Calculated properties

Ta(110) on HfO2(111) (baddeleyite structure) was studied in r2SCAN+rVV10, where its spacing equals 1.37 Å.
Pt(001) on Ta2O5(110) (B-type pentoxide structure) was studied in r2SCAN+rVV10, where its spacing equals 2.13 Å.
Os(0001) on TaN(110) (rock salt structure) was studied in r2SCAN+rVV10, where its spacing equals 2.14 Å.
Pt(001) on ZnO(10−10) (wurtzite structure) was studied in r2SCAN+rVV10, where its spacing equals 1.96 Å.
Cd(0001) on NaCl(110) (rock salt structure) was studied in r2SCAN+rVV10, where its spacing equals 3.23 Å.
Pt(001) on YTaO4(−111) (M′-fergusonite structure) was studied in r2SCAN+rVV10, where its spacing equals 1.88 Å.
Within r2SCAN+rVV10, Au(001) on Al2O3(0001) (corundum structure) is found to have a spacing of 2.26 Å.
Within r2SCAN+rVV10, Ga(010) on HfO2(−111) (baddeleyite structure) is found to have a spacing of 1.77 Å.
Within r2SCAN+rVV10, W(110) on BaF2(111) (fluorite structure) is found to have a spacing of 2.23 Å.
Within r2SCAN+rVV10, Fe(110) on ZnAl2O4(001) (spinel structure) is found to have a spacing of 2.16 Å.
Ru(0001) on SrHfO3(001) (orthorhombic perovskite structure) was studied in r2SCAN+rVV10, where its spacing equals 1.68 Å.
Ag(111) on MgAl2O4(001) (spinel structure) was studied in r2SCAN+rVV10, where its spacing equals 2.70 Å.